Relaxed structures from a DFT study of the reaction O-H* + SiCl4 → O-SiCl3* + HCl (first ligand exchange) on hydroxylated bixbyite In2O3(111), with 3.4 bridging OH per nm²

They can include metastable forms, forms that only their symmetry keeps from distorting, and reference structures, such as a clean host or a free molecule. Many lattices were held, and may come from another functional. Learned potentials proposed many of the starting structures, and made any amorphous part.

A slab (4 Cl, 12 H, 48 In, 78 O and 1 Si atoms), relaxed in r2SCAN+rVV10 with the first 49 atoms held:
143
Lattice="14.3236 0 0 -7.1618 12.4046 0 0 0 27.5" pbc="T T F"
H 4.276 0.312 6.001
H 11.913 3.546 6
H 5.291 8.563 6
H 0.086 6.326 6.257
H -1.729 9.163 6.256
H 1.632 9.319 6.257
O 4.125 0.157 6.938
O 12.12 3.493 6.937
O 5.232 8.755 6.94
O -0.043 6.332 7.211
O 1.694 9.202 7.21
O -1.659 9.272 7.21
O 3.449 5.996 7.621
O -3.697 6.417 7.621
O 0.241 12.394 7.621
O 8.838 3.029 7.812
O 5.363 3.233 7.812
O 7.277 6.14 7.812
O 10.528 0.131 7.859
O 2.008 3.218 7.858
O 8.942 9.053 7.859
In -1.904 5.331 8.169
In 3.492 8.091 8.17
In -1.595 11.385 8.169
In 3.666 1.933 8.328
In 7.031 1.986 8.265
In 10.812 2.209 8.328
In 9.084 5.096 8.264
In 5.364 5.319 8.264
In 7 8.26 8.328
In -0.003 8.269 8.389
In 1.7 5.216 8.525
In -3.497 8.32 8.525
In 1.79 11.269 8.525
In 0.347 2.245 8.673
In -5.394 10.978 8.673
In 5.04 11.583 8.672
O 1.87 0.644 8.817
O 12.826 1.298 8.816
O 6.782 10.46 8.818
O -0.257 4.351 9.133
O 3.517 10.007 9.134
O -3.268 10.448 9.133
O 5.279 0.783 9.196
O 11.002 4.181 9.196
O 5.197 7.437 9.195
O -1.653 7.294 9.305
O 1.667 7.327 9.305
O -0.021 10.185 9.306
O 7.337 2.233 10.348
O 5.461 4.943 10.333
O 8.723 5.182 10.352
O 3.471 2.357 10.521
O 7.453 8.204 10.533
O 10.54 1.83 10.564
O 1.943 4.889 10.691
O -3.908 8.273 10.698
O 1.962 11.654 10.727
O 0.298 2.025 10.847
O -5.557 11.143 10.85
O 5.263 11.64 10.852
In 2.058 0.876 11.171
In 5.394 1.318 11.187
In 12.548 1.344 11.162
In 10.488 4.022 11.226
In 5.57 7.066 11.213
In 6.893 10.177 11.18
In 0.004 4.149 11.311
In -3.579 10.334 11.32
In 3.576 10.334 11.336
In 7.168 4.112 11.401
In 3.817 4.234 11.474
In 1.787 6.936 11.462
In 8.905 6.973 11.485
In -2.062 7.382 11.464
In 0.266 10.481 11.458
In 8.768 1.189 11.575
O -0.287 6.261 11.784
O 1.883 9.034 11.8
O -1.601 9.53 11.788
O -1.921 3.393 11.933
O 5.192 9.037 11.966
O -3.258 12.392 11.963
O 6.848 0.065 12.093
O 10.84 5.91 12.15
O 3.763 6.431 12.138
O 5.569 3.055 12.383
O 6.995 6.02 12.401
O 8.89 3.255 12.46
O 12.697 0.929 13.287
O 1.65 0.994 13.313
O 7.215 10.461 13.314
O 0.277 3.959 13.49
O 3.306 4.092 13.483
O 9.029 7.471 13.489
O -3.889 10.194 13.489
O 3.602 10.669 13.538
O 9.053 0.719 13.685
O 1.486 7.003 13.825
O -1.864 7.618 13.811
O 0.352 10.275 13.83
In -0.337 6.043 13.981
In 2.09 9.1 13.993
In -1.79 9.672 13.98
In -1.658 3.075 14.092
In 5.381 9.406 14.139
In -3.72 12.347 14.128
In 7.105 0.075 14.221
In -7.131 12.392 14.215
In 3.493 6.076 14.353
In 10.655 6.329 14.357
In 10.946 0.19 14.464
In 1.879 2.946 14.5
In 5.174 3.2 14.466
In 7.28 6.285 14.485
In 8.763 9.285 14.489
In 8.939 2.94 14.596
O 6.956 2.124 14.841
O -1.986 5.067 14.809
O 3.797 8.147 14.776
O -1.858 11.591 14.833
O 10.937 2.279 14.936
O 8.951 5.05 14.935
O 5.453 5.255 14.925
O 3.646 1.842 15.073
O 6.927 8.298 15.086
O 0.034 1.948 15.413
O -5.469 11.409 15.423
O 5.558 11.449 15.369
O 2.151 4.81 15.717
O -4.067 8.143 15.711
H 5.545 11.315 16.326
H -0.117 1.969 16.365
H -5.403 11.54 16.376
O 2.77 12.088 16.415
H 2.296 4.803 16.668
H -4.173 8.015 16.659
Cl 1.345 9.428 16.831
H 9.454 1.079 16.956
Cl 8.969 2.285 17.36
Si 2.617 10.936 17.484
Cl 4.378 9.988 17.939
Cl 1.814 11.58 19.229

A slab (4 Cl, 12 H, 48 In, 78 O and 1 Si atoms), relaxed in r2SCAN+rVV10 with the first 49 atoms held:
143
Lattice="14.3236 0 0 -7.1618 12.4046 0 0 0 27.5" pbc="T T F"
H 4.276 0.312 6.001
H 11.913 3.546 6
H 5.291 8.563 6
H 0.086 6.326 6.257
H -1.729 9.163 6.256
H 1.632 9.319 6.257
O 4.125 0.157 6.938
O 12.12 3.493 6.937
O 5.232 8.755 6.94
O -0.043 6.332 7.211
O 1.694 9.202 7.21
O -1.659 9.272 7.21
O 3.449 5.996 7.621
O -3.697 6.417 7.621
O 0.241 12.394 7.621
O 8.838 3.029 7.812
O 5.363 3.233 7.812
O 7.277 6.14 7.812
O 10.528 0.131 7.859
O 2.008 3.218 7.858
O 8.942 9.053 7.859
In -1.904 5.331 8.169
In 3.492 8.091 8.17
In -1.595 11.385 8.169
In 3.666 1.933 8.328
In 7.031 1.986 8.265
In 10.812 2.209 8.328
In 9.084 5.096 8.264
In 5.364 5.319 8.264
In 7 8.26 8.328
In -0.003 8.269 8.389
In 1.7 5.216 8.525
In -3.497 8.32 8.525
In 1.79 11.269 8.525
In 0.347 2.245 8.673
In -5.394 10.978 8.673
In 5.04 11.583 8.672
O 1.87 0.644 8.817
O 12.826 1.298 8.816
O 6.782 10.46 8.818
O -0.257 4.351 9.133
O 3.517 10.007 9.134
O -3.268 10.448 9.133
O 5.279 0.783 9.196
O 11.002 4.181 9.196
O 5.197 7.437 9.195
O -1.653 7.294 9.305
O 1.667 7.327 9.305
O -0.021 10.185 9.306
O 5.467 4.946 10.332
O 7.342 2.227 10.354
O 8.722 5.171 10.356
O 3.468 2.358 10.515
O 7.453 8.203 10.533
O 10.536 1.826 10.57
O 1.945 4.892 10.688
O -3.909 8.272 10.697
O 1.962 11.656 10.734
O 0.305 2.03 10.841
O 5.261 11.638 10.849
O -5.559 11.142 10.851
In 12.555 1.35 11.14
In 2.061 0.876 11.167
In 5.396 1.319 11.186
In 10.479 4.012 11.235
In 5.572 7.06 11.212
In 6.892 10.175 11.18
In 0.007 4.153 11.306
In -3.58 10.333 11.319
In 3.577 10.332 11.328
In 7.174 4.103 11.419
In 3.819 4.235 11.468
In 1.788 6.936 11.459
In 8.904 6.968 11.484
In -2.066 7.379 11.463
In 0.262 10.482 11.456
In 8.768 1.189 11.601
O -0.285 6.265 11.783
O 1.88 9.036 11.799
O -1.602 9.529 11.79
O -1.916 3.396 11.919
O 5.19 9.034 11.966
O -3.255 12.391 11.961
O 6.847 0.058 12.095
O 10.838 5.906 12.147
O 3.761 6.438 12.142
O 5.548 3.065 12.366
O 6.996 6.017 12.404
O 8.893 3.237 12.497
O 12.736 0.924 13.248
O 1.656 0.995 13.305
O 7.21 10.454 13.317
O 0.282 3.966 13.485
O 3.296 4.098 13.478
O 9.026 7.471 13.487
O -3.898 10.195 13.483
O 3.609 10.668 13.536
O 9.049 0.681 13.72
O 1.483 7.005 13.827
O -1.871 7.613 13.807
O 0.346 10.263 13.852
In -0.341 6.047 13.98
In 2.085 9.1 13.982
In -1.804 9.663 13.982
In -1.643 3.083 14.074
In 5.38 9.397 14.137
In -3.721 12.348 14.126
In 7.081 0.072 14.224
In -7.116 12.388 14.207
In 10.989 0.208 14.377
In 3.486 6.081 14.354
In 10.647 6.319 14.355
In 1.876 2.948 14.501
In 5.154 3.207 14.454
In 7.279 6.278 14.489
In 8.761 9.279 14.489
In 8.93 2.92 14.684
O 6.912 2.118 14.758
O -1.985 5.066 14.807
O 3.78 8.16 14.797
O -1.872 11.576 14.841
O 10.971 2.259 14.892
O 8.951 5.054 14.928
O 5.441 5.263 14.919
O 3.633 1.842 15.075
O 6.921 8.294 15.09
O 0.036 1.942 15.403
O -5.469 11.407 15.422
O 5.546 11.468 15.359
O 2.146 4.814 15.719
O -4.065 8.147 15.707
H 5.54 11.37 16.32
H -0.13 1.968 16.353
H -5.395 11.547 16.373
O 2.849 12.119 16.547
H 2.312 4.793 16.667
H -4.18 8.013 16.654
H 9.602 0.671 16.816
Cl 1.312 9.545 16.917
Cl 8.879 2.226 17.195
Si 2.647 10.935 17.625
Cl 4.397 9.951 17.948
Cl 1.931 11.631 19.371

A slab (4 Cl, 12 H, 48 In, 78 O and 1 Si atoms), relaxed in r2SCAN+rVV10 with the first 49 atoms held:
143
Lattice="14.3236 0 0 -7.1618 12.4046 0 0 0 27.5" pbc="T T F"
H 4.276 0.312 6.001
H 11.913 3.546 6
H 5.291 8.563 6
H 0.086 6.326 6.257
H -1.729 9.163 6.256
H 1.632 9.319 6.257
O 4.125 0.157 6.938
O 12.12 3.493 6.937
O 5.232 8.755 6.94
O -0.043 6.332 7.211
O 1.694 9.202 7.21
O -1.659 9.272 7.21
O 3.449 5.996 7.621
O -3.697 6.417 7.621
O 0.241 12.394 7.621
O 8.838 3.029 7.812
O 5.363 3.233 7.812
O 7.277 6.14 7.812
O 10.528 0.131 7.859
O 2.008 3.218 7.858
O 8.942 9.053 7.859
In -1.904 5.331 8.169
In 3.492 8.091 8.17
In -1.595 11.385 8.169
In 3.666 1.933 8.328
In 7.031 1.986 8.265
In 10.812 2.209 8.328
In 9.084 5.096 8.264
In 5.364 5.319 8.264
In 7 8.26 8.328
In -0.003 8.269 8.389
In 1.7 5.216 8.525
In -3.497 8.32 8.525
In 1.79 11.269 8.525
In 0.347 2.245 8.673
In -5.394 10.978 8.673
In 5.04 11.583 8.672
O 1.87 0.644 8.817
O 12.826 1.298 8.816
O 6.782 10.46 8.818
O -0.257 4.351 9.133
O 3.517 10.007 9.134
O -3.268 10.448 9.133
O 5.279 0.783 9.196
O 11.002 4.181 9.196
O 5.197 7.437 9.195
O -1.653 7.294 9.305
O 1.667 7.327 9.305
O -0.021 10.185 9.306
O 5.47 4.94 10.331
O 7.344 2.218 10.358
O 8.721 5.169 10.356
O 3.471 2.355 10.513
O 7.453 8.205 10.53
O 10.534 1.826 10.575
O 1.945 4.889 10.685
O -3.905 8.274 10.695
O 1.96 11.657 10.735
O 0.304 2.03 10.841
O 5.259 11.64 10.849
O -5.562 11.142 10.85
In 12.555 1.351 11.141
In 2.059 0.877 11.166
In 5.402 1.31 11.189
In 10.477 4.012 11.236
In 5.573 7.06 11.21
In 6.891 10.177 11.179
In 0.009 4.154 11.306
In -3.581 10.333 11.319
In 3.575 10.334 11.329
In 7.175 4.1 11.42
In 3.821 4.229 11.462
In 1.786 6.936 11.457
In 8.905 6.97 11.48
In -2.064 7.381 11.462
In 0.261 10.485 11.455
In 8.768 1.187 11.616
O -0.284 6.266 11.781
O 1.872 9.041 11.804
O -1.596 9.535 11.8
O -1.915 3.398 11.917
O 5.188 9.035 11.959
O -3.259 12.392 11.952
O 6.849 0.047 12.118
O 10.837 5.909 12.141
O 3.759 6.431 12.127
O 5.557 3.053 12.373
O 6.996 6.02 12.398
O 8.889 3.237 12.503
O 12.736 0.926 13.253
O 1.648 0.994 13.306
O 7.197 10.465 13.322
O 0.283 3.966 13.486
O 3.299 4.084 13.469
O 9.026 7.494 13.473
O -3.906 10.199 13.477
O 3.612 10.669 13.54
O 9.048 0.67 13.728
O 1.486 6.998 13.823
O -1.872 7.617 13.796
O 0.352 10.244 13.931
In -0.34 6.051 13.979
In 2.092 9.091 13.981
In -1.81 9.665 13.991
In -1.645 3.096 14.072
In 5.379 9.399 14.132
In -3.731 12.352 14.116
In -7.125 12.391 14.221
In 7.089 0.064 14.256
In 3.491 6.061 14.335
In 10.649 6.341 14.346
In 10.99 0.219 14.372
In 1.876 2.947 14.502
In 5.167 3.195 14.46
In 7.274 6.291 14.482
In 8.757 9.29 14.488
In 8.928 2.962 14.695
O 6.93 2.114 14.803
O -1.985 5.078 14.804
O 3.796 8.13 14.752
O -1.894 11.584 14.823
O 10.963 2.277 14.867
O 8.955 5.093 14.898
O 5.446 5.255 14.906
O 3.633 1.841 15.076
O 6.92 8.301 15.089
O 0.033 1.942 15.41
O -5.481 11.41 15.426
O 5.52 11.459 15.387
O 2.154 4.812 15.717
O -4.052 8.172 15.697
H 5.497 11.419 16.35
H -0.13 1.972 16.36
H -5.404 11.545 16.377
O 10.141 0.101 16.644
H -4.16 8.035 16.644
H 2.328 4.789 16.663
H 9.874 1.097 16.83
Cl 2.684 9.627 17.11
Cl 0.122 11.691 17.221
Cl 8.99 2.651 17.252
Si 2.113 11.518 17.594
Cl 2.463 11.849 19.551

A slab (4 Cl, 12 H, 48 In, 78 O and 1 Si atoms), relaxed in r2SCAN+rVV10 with the first 49 atoms held:
143
Lattice="14.3236 0 0 -7.1618 12.4046 0 0 0 27.5" pbc="T T F"
H 4.276 0.312 6.001
H 11.913 3.546 6
H 5.291 8.563 6
H 0.086 6.326 6.257
H -1.729 9.163 6.256
H 1.632 9.319 6.257
O 4.125 0.157 6.938
O 12.12 3.493 6.937
O 5.232 8.755 6.94
O -0.043 6.332 7.211
O 1.694 9.202 7.21
O -1.659 9.272 7.21
O 3.449 5.996 7.621
O -3.697 6.417 7.621
O 0.241 12.394 7.621
O 8.838 3.029 7.812
O 5.363 3.233 7.812
O 7.277 6.14 7.812
O 10.528 0.131 7.859
O 2.008 3.218 7.858
O 8.942 9.053 7.859
In -1.904 5.331 8.169
In 3.492 8.091 8.17
In -1.595 11.385 8.169
In 3.666 1.933 8.328
In 7.031 1.986 8.265
In 10.812 2.209 8.328
In 9.084 5.096 8.264
In 5.364 5.319 8.264
In 7 8.26 8.328
In -0.003 8.269 8.389
In 1.7 5.216 8.525
In -3.497 8.32 8.525
In 1.79 11.269 8.525
In 0.347 2.245 8.673
In -5.394 10.978 8.673
In 5.04 11.583 8.672
O 1.87 0.644 8.817
O 12.826 1.298 8.816
O 6.782 10.46 8.818
O -0.257 4.351 9.133
O 3.517 10.007 9.134
O -3.268 10.448 9.133
O 5.279 0.783 9.196
O 11.002 4.181 9.196
O 5.197 7.437 9.195
O -1.653 7.294 9.305
O 1.667 7.327 9.305
O -0.021 10.185 9.306
O 7.33 2.228 10.338
O 5.427 4.937 10.328
O 8.707 5.192 10.329
O 3.478 2.341 10.526
O 7.442 8.221 10.526
O 10.554 1.84 10.561
O 1.933 4.875 10.7
O -3.909 8.276 10.685
O 1.966 11.644 10.712
O -5.559 11.132 10.848
O 0.28 2.019 10.866
O 5.264 11.664 10.884
In 2.065 0.863 11.178
In 5.416 1.287 11.209
In 12.541 1.352 11.204
In 10.498 4.051 11.211
In 5.548 7.064 11.211
In 6.895 10.189 11.198
In -3.575 10.323 11.313
In 3.574 10.313 11.314
In 0.013 4.129 11.352
In 7.145 4.127 11.358
In 8.77 1.187 11.521
In 3.806 4.208 11.488
In 1.778 6.917 11.472
In 8.889 6.988 11.455
In -2.06 7.383 11.459
In 0.269 10.482 11.464
O -0.297 6.23 11.803
O 1.883 9.014 11.791
O -1.589 9.524 11.775
O -3.234 12.363 11.94
O -1.936 3.386 11.978
O 5.196 9.033 11.958
O 10.803 5.94 12.113
O 6.897 0.064 12.156
O 3.754 6.416 12.155
O 5.604 3.04 12.394
O 8.881 3.302 12.394
O 6.986 6.026 12.372
O 1.665 0.934 13.278
O 7.156 10.509 13.348
O 12.616 1.028 13.48
O 3.283 4.043 13.478
O 8.974 7.502 13.463
O -3.887 10.166 13.471
O 3.604 10.645 13.484
O 9.138 0.854 13.595
O 0.26 3.928 13.601
O 1.477 6.97 13.844
O -1.877 7.625 13.791
O 0.378 10.227 13.827
In -0.377 6.051 14.007
In 2.096 9.068 13.986
In -1.779 9.668 13.969
In -1.677 3.117 14.149
In 5.36 9.403 14.138
In -3.69 12.306 14.111
In 0.052 0.004 14.31
In 7.24 0.005 14.331
In 10.585 6.383 14.319
In 3.483 6.036 14.369
In 10.875 0.098 14.483
In 8.772 3.001 14.459
In 5.172 3.172 14.471
In 7.233 6.31 14.457
In 8.746 9.301 14.504
In 1.919 2.872 14.578
O -2.143 5.087 14.66
O 3.781 8.136 14.793
O -1.81 11.569 14.807
O 6.967 2.084 14.928
O 8.887 5.053 14.902
O 5.46 5.231 14.886
O 3.725 1.776 15.032
O 6.901 8.307 15.081
O 10.731 2.322 15.163
O -5.422 11.329 15.418
O 5.454 11.441 15.44
O 0.588 1.568 15.675
O -4.109 8.113 15.698
O 2.421 4.687 15.771
H 11.006 2.599 16.053
H -0.091 2.061 16.188
Cl 2.01 11.764 16.259
O -1.314 3.147 16.382
H 5.456 11.34 16.4
H -5.388 11.54 16.359
H -4.152 7.975 16.649
H 2.168 4.896 16.674
Cl -0.314 6.083 16.923
Si -1.444 4.369 17.366
Cl 10.953 5.004 17.655
Cl -0.723 3.852 19.207

A slab (4 Cl, 12 H, 48 In, 78 O and 1 Si atoms), relaxed in r2SCAN+rVV10 with the first 49 atoms held:
143
Lattice="14.3236 0 0 -7.1618 12.4046 0 0 0 27.5" pbc="T T F"
H 4.276 0.312 6.001
H 11.913 3.546 6
H 5.291 8.563 6
H 0.086 6.326 6.257
H -1.729 9.163 6.256
H 1.632 9.319 6.257
O 4.125 0.157 6.938
O 12.12 3.493 6.937
O 5.232 8.755 6.94
O -0.043 6.332 7.211
O 1.694 9.202 7.21
O -1.659 9.272 7.21
O 3.449 5.996 7.621
O -3.697 6.417 7.621
O 0.241 12.394 7.621
O 8.838 3.029 7.812
O 5.363 3.233 7.812
O 7.277 6.14 7.812
O 10.528 0.131 7.859
O 2.008 3.218 7.858
O 8.942 9.053 7.859
In -1.904 5.331 8.169
In 3.492 8.091 8.17
In -1.595 11.385 8.169
In 3.666 1.933 8.328
In 7.031 1.986 8.265
In 10.812 2.209 8.328
In 9.084 5.096 8.264
In 5.364 5.319 8.264
In 7 8.26 8.328
In -0.003 8.269 8.389
In 1.7 5.216 8.525
In -3.497 8.32 8.525
In 1.79 11.269 8.525
In 0.347 2.245 8.673
In -5.394 10.978 8.673
In 5.04 11.583 8.672
O 1.87 0.644 8.817
O 12.826 1.298 8.816
O 6.782 10.46 8.818
O -0.257 4.351 9.133
O 3.517 10.007 9.134
O -3.268 10.448 9.133
O 5.279 0.783 9.196
O 11.002 4.181 9.196
O 5.197 7.437 9.195
O -1.653 7.294 9.305
O 1.667 7.327 9.305
O -0.021 10.185 9.306
O 7.326 2.232 10.344
O 5.443 4.939 10.335
O 8.72 5.199 10.341
O 10.539 1.844 10.548
O 3.479 2.344 10.535
O 7.45 8.21 10.535
O 1.951 4.886 10.687
O -3.909 8.275 10.699
O 1.959 11.65 10.713
O 0.286 2.017 10.855
O -5.56 11.14 10.853
O 5.262 11.644 10.857
In 2.056 0.872 11.188
In 5.411 1.286 11.213
In 12.532 1.342 11.166
In 10.5 4.046 11.215
In 5.561 7.065 11.215
In 6.89 10.18 11.191
In 0.013 4.148 11.305
In -3.585 10.332 11.325
In 3.573 10.317 11.316
In 7.154 4.125 11.374
In 8.766 1.191 11.53
In 3.814 4.215 11.492
In 1.788 6.93 11.463
In 8.9 6.982 11.486
In -2.06 7.388 11.462
In 0.262 10.486 11.468
O -0.291 6.261 11.777
O 1.876 9.026 11.788
O -1.606 9.53 11.793
O -1.923 3.388 11.949
O 5.193 9.029 11.967
O -3.256 12.379 11.969
O 10.838 5.922 12.149
O 6.889 0.064 12.165
O 3.762 6.42 12.152
O 5.598 3.037 12.402
O 8.89 3.308 12.415
O 6.992 6.02 12.395
O 1.637 0.973 13.319
O 12.579 0.956 13.33
O 7.177 10.488 13.33
O 0.317 3.984 13.464
O 3.314 4.067 13.499
O 9.018 7.468 13.497
O -3.901 10.187 13.501
O 3.587 10.646 13.481
O 9.133 0.864 13.603
O 1.485 6.994 13.821
O -1.865 7.609 13.824
O 0.356 10.225 13.835
In -0.339 6.037 13.974
In 2.093 9.089 13.988
In -1.793 9.672 13.986
In -1.582 3.057 14.081
In -3.715 12.334 14.144
In 5.362 9.406 14.151
In 7.242 0.011 14.348
In 14.31 0.007 14.252
In 3.487 6.058 14.364
In 10.654 6.334 14.354
In 10.89 0.112 14.475
In 1.873 2.93 14.535
In 8.846 2.973 14.492
In 5.179 3.172 14.481
In 7.268 6.287 14.479
In 8.746 9.292 14.505
O -2.002 5.02 14.768
O 3.777 8.143 14.801
O -1.829 11.594 14.81
O 6.983 2.104 14.928
O 8.945 5.034 14.937
O 5.46 5.236 14.922
O 3.649 1.825 15.081
O 10.87 2.322 15.115
O 6.913 8.291 15.072
O -0.006 1.954 15.341
O -5.505 11.402 15.433
O 5.461 11.426 15.381
O 2.15 4.804 15.712
O -4.088 8.116 15.711
H 11.246 2.29 16.051
H -0.537 1.92 16.201
Cl 1.981 11.793 16.241
H 5.483 11.424 16.357
H -5.472 11.533 16.39
H 2.227 4.816 16.672
H -4.144 8.015 16.667
O 12.433 1.804 17.049
Si 12.492 1.309 18.533
Cl 5.559 11.64 18.602
Cl -0.203 2.043 19.534
Cl 10.825 1.731 19.62

A slab (4 Cl, 12 H, 48 In, 78 O and 1 Si atoms), relaxed in r2SCAN+rVV10 with the first 49 atoms held:
143
Lattice="14.3236 0 0 -7.1618 12.4046 0 0 0 27.5" pbc="T T F"
H 4.276 0.312 6.001
H 11.913 3.546 6
H 5.291 8.563 6
H 0.086 6.326 6.257
H -1.729 9.163 6.256
H 1.632 9.319 6.257
O 4.125 0.157 6.938
O 12.12 3.493 6.937
O 5.232 8.755 6.94
O -0.043 6.332 7.211
O 1.694 9.202 7.21
O -1.659 9.272 7.21
O 3.449 5.996 7.621
O -3.697 6.417 7.621
O 0.241 12.394 7.621
O 8.838 3.029 7.812
O 5.363 3.233 7.812
O 7.277 6.14 7.812
O 10.528 0.131 7.859
O 2.008 3.218 7.858
O 8.942 9.053 7.859
In -1.904 5.331 8.169
In 3.492 8.091 8.17
In -1.595 11.385 8.169
In 3.666 1.933 8.328
In 7.031 1.986 8.265
In 10.812 2.209 8.328
In 9.084 5.096 8.264
In 5.364 5.319 8.264
In 7 8.26 8.328
In -0.003 8.269 8.389
In 1.7 5.216 8.525
In -3.497 8.32 8.525
In 1.79 11.269 8.525
In 0.347 2.245 8.673
In -5.394 10.978 8.673
In 5.04 11.583 8.672
O 1.87 0.644 8.817
O 12.826 1.298 8.816
O 6.782 10.46 8.818
O -0.257 4.351 9.133
O 3.517 10.007 9.134
O -3.268 10.448 9.133
O 5.279 0.783 9.196
O 11.002 4.181 9.196
O 5.197 7.437 9.195
O -1.653 7.294 9.305
O 1.667 7.327 9.305
O -0.021 10.185 9.306
O 7.325 2.227 10.346
O 5.464 4.921 10.324
O 8.703 5.176 10.334
O 3.493 2.351 10.533
O 7.448 8.211 10.543
O 10.539 1.827 10.568
O 1.94 4.884 10.683
O -3.918 8.271 10.692
O 1.95 11.65 10.728
O 0.309 2.043 10.853
O -5.56 11.142 10.86
O 5.251 11.648 10.86
In 12.565 1.359 11.138
In 2.061 0.875 11.175
In 5.406 1.297 11.206
In 10.492 4.022 11.205
In 5.582 7.072 11.208
In 6.888 10.19 11.19
In -0.001 4.178 11.344
In -3.566 10.321 11.34
In 3.56 10.313 11.337
In 7.16 4.114 11.379
In 3.813 4.239 11.447
In 1.786 6.928 11.461
In 8.902 6.967 11.481
In -2.076 7.373 11.455
In 0.257 10.472 11.473
In 8.753 1.179 11.551
O -0.303 6.262 11.801
O 1.892 9.026 11.808
O -1.602 9.547 11.814
O -1.928 3.389 11.949
O 5.192 9.042 11.971
O -3.26 12.389 11.954
O 10.778 5.888 12.125
O 3.8 6.411 12.111
O 6.881 0.094 12.169
O 5.628 3.023 12.437
O 8.886 3.258 12.425
O 6.996 6.006 12.395
O 1.662 0.995 13.327
O 12.736 0.969 13.274
O 7.171 10.489 13.344
O 3.287 4.082 13.446
O 0.274 3.995 13.533
O 8.988 7.463 13.503
O -3.905 10.19 13.501
O 3.586 10.686 13.535
O -1.999 7.578 13.644
O 9.075 0.815 13.693
O 1.558 6.916 13.688
O 0.382 10.255 13.765
In -1.628 3.115 14.112
In -0.354 6.164 14.081
In 2.021 9.021 14.053
In 5.348 9.411 14.137
In -1.772 9.583 14.081
In -3.691 12.325 14.115
In 0.045 0 14.248
In 11.003 0.223 14.308
In 3.492 6.086 14.322
In 10.644 6.339 14.337
In 0.056 12.313 14.313
In 5.081 3.274 14.443
In 1.869 2.945 14.498
In 9.081 2.985 14.492
In 7.278 6.3 14.471
In 8.752 9.293 14.496
O -2.014 5.075 14.811
O 3.773 8.155 14.792
O -1.85 11.561 14.801
O 8.954 5.034 14.941
O 5.448 5.286 14.918
O 10.979 2.244 15.036
O 7.003 2.325 15.007
O 3.671 1.838 15.064
O 6.902 8.311 15.08
O 0.04 1.946 15.437
O -5.484 11.415 15.444
O 5.479 11.533 15.411
O 2.284 4.764 15.71
O -4.057 8.15 15.673
H 7.04 1.98 15.918
Cl -0.146 8.107 15.978
O 7.909 0.193 16.308
H -0.107 1.96 16.39
H -5.407 11.541 16.397
H 5.431 11.465 16.372
H -3.926 8.14 16.627
H 2.167 4.917 16.652
Cl 2.722 10.402 16.852
Si 1.361 11.828 17.526
Cl 9.621 0.677 18.711
Cl 0.021 10.856 18.698

A slab (4 Cl, 12 H, 48 In, 78 O and 1 Si atoms), relaxed in r2SCAN+rVV10 with the first 49 atoms held:
143
Lattice="14.3236 0 0 -7.1618 12.4046 0 0 0 27.5" pbc="T T F"
H 4.276 0.312 6.001
H 11.913 3.546 6
H 5.291 8.563 6
H 0.086 6.326 6.257
H -1.729 9.163 6.256
H 1.632 9.319 6.257
O 4.125 0.157 6.938
O 12.12 3.493 6.937
O 5.232 8.755 6.94
O -0.043 6.332 7.211
O 1.694 9.202 7.21
O -1.659 9.272 7.21
O 3.449 5.996 7.622
O -3.696 6.416 7.621
O 0.241 12.394 7.621
O 8.838 3.029 7.812
O 5.363 3.233 7.812
O 7.277 6.14 7.812
O 10.528 0.13 7.859
O 2.008 3.218 7.858
O 8.942 9.052 7.859
In -1.904 5.331 8.169
In 3.492 8.091 8.17
In -1.595 11.385 8.169
In 3.666 1.933 8.328
In 7.031 1.986 8.265
In 10.812 2.209 8.328
In 9.084 5.096 8.264
In 5.364 5.319 8.264
In 7 8.26 8.328
In -0.003 8.269 8.389
In 1.7 5.216 8.525
In -3.497 8.32 8.525
In 1.79 11.269 8.525
In 0.347 2.245 8.673
In -5.394 10.978 8.673
In 5.04 11.583 8.672
O 1.87 0.644 8.817
O 12.826 1.298 8.816
O 6.782 10.46 8.818
O -0.257 4.351 9.133
O 3.517 10.007 9.134
O -3.268 10.448 9.133
O 5.279 0.783 9.196
O 11.002 4.181 9.196
O 5.198 7.437 9.195
O -1.653 7.294 9.305
O 1.667 7.327 9.305
O -0.021 10.185 9.306
O 7.316 2.245 10.336
O 5.447 4.943 10.335
O 8.717 5.214 10.336
O 10.55 1.842 10.534
O 3.48 2.344 10.533
O 7.448 8.214 10.535
O 1.94 4.88 10.698
O -3.909 8.279 10.699
O 1.959 11.646 10.699
O 0.287 2.019 10.857
O -5.561 11.142 10.858
O 5.265 11.645 10.858
In 2.056 0.875 11.183
In 5.416 1.282 11.214
In 12.533 1.343 11.185
In 10.501 4.05 11.213
In 5.561 7.069 11.213
In 6.889 10.183 11.184
In -0.002 4.137 11.326
In -3.581 10.333 11.326
In 3.574 10.336 11.325
In 7.16 4.133 11.381
In 8.76 1.198 11.484
In 3.817 4.216 11.481
In 1.784 6.927 11.463
In 8.901 6.987 11.486
In -2.058 7.391 11.464
In 0.263 10.489 11.464
O -0.294 6.251 11.788
O 1.887 9.026 11.787
O -1.605 9.529 11.789
O -1.937 3.386 11.968
O 5.191 9.035 11.965
O -3.263 12.384 11.966
O 3.762 6.425 12.149
O 6.873 0.048 12.153
O 10.84 5.931 12.152
O 5.601 3.037 12.4
O 8.89 3.33 12.397
O 6.987 6.031 12.4
O 12.643 0.936 13.337
O 1.65 0.985 13.332
O 7.187 10.477 13.336
O 9.131 0.846 13.493
O 0.264 3.941 13.513
O 3.326 4.07 13.487
O 9.014 7.483 13.496
O -3.884 10.199 13.509
O 3.61 10.664 13.511
O 1.486 6.978 13.829
O -1.865 7.621 13.828
O 0.365 10.206 13.829
In -0.349 6.028 13.98
In 2.103 9.091 13.976
In -1.773 9.686 13.982
In -1.698 3.05 14.139
In 5.362 9.412 14.133
In -3.672 12.347 14.136
In 7.161 12.402 14.234
In 3.494 6.051 14.35
In 7.327 0.002 14.357
In 10.655 6.347 14.356
In 10.835 0.169 14.501
In 1.891 2.932 14.496
In 8.965 2.947 14.477
In 5.235 3.165 14.48
In 7.283 6.282 14.479
In 8.754 9.299 14.503
O -2.006 5.053 14.815
O 3.777 8.142 14.801
O -1.786 11.61 14.814
O 7.053 2.12 14.935
O 8.965 5.042 14.929
O 5.465 5.238 14.938
O 3.676 1.839 15.084
O 10.894 2.26 15.088
O 6.905 8.299 15.093
O 0.026 1.938 15.436
O -5.484 11.42 15.424
O 5.47 11.446 15.438
O 2.17 4.788 15.735
O -4.091 8.143 15.728
O 1.928 11.883 15.733
H -0.116 1.944 16.39
H 5.554 11.305 16.389
H -5.413 11.531 16.379
H 2.384 4.737 16.672
H -4.237 7.999 16.668
H 1.867 12.076 16.674
Cl 7.798 6.34 17.682
Cl 4.852 7.916 17.707
Cl 7.659 9.637 18.113
Si 6.711 7.861 18.455
Cl 6.63 7.615 20.467
